{"compound": "wurtzite AlN doped with 16.7% Sc on the cation sites", "system": "(0001) film at 0% biaxial strain, one quasi-random Al40Sc8N48 cell", "method": "r²SCAN+rVV10", "mean Born effective charge of Al, ⊥ c [e]": 2.58, "mean Z*_zz of Al (z ∥ c) [e]": 2.72, "mean Born effective charge of Sc, ⊥ c [e]": 2.96, "mean Z*_zz of Sc (z ∥ c) [e]": 3.23, "mean Born effective charge of N, ⊥ c [e]": -2.64, "mean Z*_zz of N (z ∥ c) [e]": -2.80}
{"compound": "H-covered Si(001)-2×1, strained by −3.0% in its plane", "system": "reaction GeH4(g) + H* → GeH3* + H2(g) (exchange with a surface group; the two bonds swap partners) at a surface Si atom, 2.22 nm² cell", "method": "r²SCAN+rVV10", "d(Ge-Si) of the new bond, product [angstrom]": 2.38}
{"compound": "an O dangling bond (backed by two Hf) with added H near the interface of amorphous HfO2 on monolayer WSe2", "system": "1.4 Å into the amorphous HfO2 from interface 2", "method": "HSE06+D3(BJ)", "remark": "one site in one model; a lower structure may be missing; not checked against measurements", "binding energy (positive if bound) relative to interstitial H 5.3 Å into the amorphous HfO2 (Fermi level at the VBM of monolayer WSe2) [eV]": 1.21, "binding energy (positive if bound) relative to interstitial H 5.3 Å into the amorphous HfO2 (Fermi level at mid-gap of monolayer WSe2) [eV]": 1.21, "binding energy (positive if bound) relative to interstitial H 5.3 Å into the amorphous HfO2 (Fermi level at the CBM of monolayer WSe2) [eV]": 0.78}
{"compound": "bare (10-10)-oriented β-Si3N4 surface", "system": "F atom (bonded to Si of the surface) of reacted HF (split into F (on Si) and H (on N)), coverage 0.76 per nm²", "method": "HSE06 ΔSCF on r²SCAN+rVV10 geometries", "remark": "its lab check passed, but had no case like this; other products may be lower", "F 1s BE (vs. E_vac of the adsorbate-free surface, one-point calibration to experiment) [eV]": 692.08}
{"compound": "4-atom Ir nucleus on a substrate-free MoS2 monolayer with one S vacancy for every 16 top S sites", "system": "lowest form found, unreacted with the surface", "method": "GGA-PBEsol", "remark": "the same calculation in r2SCAN+rVV10 missed its lab check", "formation energy per atom with respect to bulk metal [eV]": 2.01, "average binding energy per atom of the supported cluster, free-atom reference (positive = bound) [eV]": 6.36}
{"compound": "amorphous HfO2 with 6.7 OH per nm²", "system": "reaction [C2H5O]* + HfCp(NMe2)3 → NMe2* + [C2H5O]Hf(C5H5)(NMe2)2 (HfCp(NMe2)3 = (cyclopentadienyl)tris(dimethylamido)hafnium) at a full inhibitor layer of ethanol (bound by EtOH + OH* → C2H5O* + H2O; 5.9 per nm²), less one molecule per cell,, 1.19 nm² cell", "method": "rev-vdW-DF2//r²SCAN+rVV10", "remark": "not checked against measurements; in the adsorbed product the ligand only bridges to the surface; one patch of a glass that a learned potential made", "E(adsorbed products) − E(separated reactants) [eV]": 1.97}
{"compound": "aqueous Si-O hydrolysis of low-k OSG (cluster model Si(CH3)(OH)2-OSiH3)", "system": "3 further explicit waters, in pure water, associative path", "method": "ωB97M-V/SMD//B3LYP-D4", "remark": "this method missed its lab check", "ΔG of the reactant complex vs. separated reactants (25 °C) [kJ mol⁻¹]": 11.2, "Gibbs free energy of the intermediate (adduct) relative to the separated reactants at 25 °C [kJ mol⁻¹]": 108.6, "Gibbs free energy change from the separated reactants to the product complex at 25 °C [kJ mol⁻¹]": 26.0}
{"compound": "adsorbed Mo monomer on Ru(0001) with a complete H adlayer occupying the threefold fcc sites", "system": "including any reaction with the surface", "method": "RPBE", "remark": "the same calculation in r2SCAN+rVV10 missed its lab check; it reacts with the surface, and a lower structure may well be missing", "atomic binding energy to the surface, referenced to the atom in vacuum (positive if bound) [eV]": 3.22}
{"compound": "amorphous InGaZnO4 of low density (5.24 g/cm³)", "system": "In atom (bonded to 6 O; 3.39 Å from the defect) at interstitial H (charge -1; as H on metal; nearest metals In at 1.8 Å, In at 1.9 Å, Zn at 2.6 Å, Ga at 2.8 Å and In at 3.4 Å)", "method": "r²SCAN", "remark": "such values missed their lab check, which had only other elements; a learned potential made the glass; usually not the lowest form at this charge; includes a lasting rearrangement of the glass", "¹¹⁵In NMR quadrupolar coupling parameter C_Q [MHz]": 79, "η (EFG)": 0.66}
{"compound": "α-cristobalite SiO2(101) with 4.9 Si-H per nm²", "system": "(dimethylamino)trimethylsilane adsorbed, 1.63 nm² cell, gas at 10 Pa", "method": "transition-state theory on rev-vdW-DF2//r²SCAN+rVV10", "remark": "not checked against measurements", "log10 of the equilibrium site occupancy (fraction of sites) by the intact molecule at 250 °C, neglecting reactions": -10.0}
{"compound": "oxygen interstitial in an amorphous HfO2 capacitor stack with Ru(0001) electrodes", "system": "7.5 Å from the electrode's outer plane at interface 1, in the amorphous HfO2, 10.5×10¹³ per cm²", "method": "LAK", "remark": "one site in one model; includes another atom's leaving its site; includes a wider rearrangement of the stack; a lone defect's would differ; far spins add noise; only one void was searched; not checked against measurements", "defect formation energy for electrons exchanged with the electrode Fermi level, with respect to O2 molecules [eV]": -3.48}
{"compound": "BiSbTe3", "space_group": "P2/m, monoclinic", "system": "La_Bi, an ordered alloy", "method": "r²SCAN+rVV10", "nearest-neighbour La–Te distance, charge state 0 [angstrom]": 3.20, "La dopant offset from the lattice site at q = 0 [angstrom]": 0.06}
{"compound": "(0001)-oriented α-Al2O3 with its surface hydroxylated to 15.3 bridging OH per nm²", "system": "Ga atom (bonded to 3 C, and to O of the surface) of intact adsorbed GaEt3, coverage 0.73 per nm²", "method": "r²SCAN+rVV10", "gallium–carbon bond length [angstrom]": 2.01, "Ga–O bond length to the surface [angstrom]": 2.13, "height h above the top non-H atom of the adsorbate-free slab [angstrom]": 2.3}
{"compound": "anatase TiO2 with 1 Zr for Ti in 8 formula units", "system": "(001) film at 0% biaxial strain, space group P-42m, the ideal anatase cell's axes a ≤ b", "method": "LDA", "remark": "the same calculation in r2SCAN+rVV10 missed its lab check; r2SCAN+rVV10 missed a lab check of how strain shifts anatase's soft mode", "ω_soft (E ∥ a) [cm-1]": 108, "frequency of the b-polarised soft phonon [cm-1]": 108, "soft phonon frequency for polarization along c [cm-1]": 309, "soft-mode fraction of the ionic dielectric constant along a": 0.19, "soft-mode share of the b-axis lattice permittivity": 0.19, "ratio of the soft-mode dielectric strength to the ionic permittivity along c": 0.42}
{"compound": "m-phase Hf0.5Zr0.5O2 (P21/c), uncompensated V_O site fraction 1.56%", "system": "clamped to the polar phase's (001) plane at -2% biaxial strain, in its own lowest orientation, one quasi-random Hf16Zr16O63 cell", "method": "GGA-PBEsol", "remark": "not checked against measurements", "pseudocubic short-axis length [angstrom]": 4.934, "median of the three pseudocubic lattice parameters [angstrom]": 5.136, "largest of the three pseudocubic cell lengths [angstrom]": 5.347}
{"compound": "β-Ga2O3", "space_group": "C2/m, monoclinic", "system": "H_i–F_O complex, charge 0, on the O site with 3 Ga at 1.84 to 1.94 Å, atom: O with 3 Ga at 1.84 to 1.87 Å, 2.3 Å from the defect", "method": "HSE06 ΔSCF on r²SCAN geometries", "remark": "such values missed their lab check", "ΔE_B(O 1s) relative to the same site in the perfect lattice [eV]": -0.69, "O 1s core-level shift with respect to the site-averaged pristine bulk value [eV]": -0.56}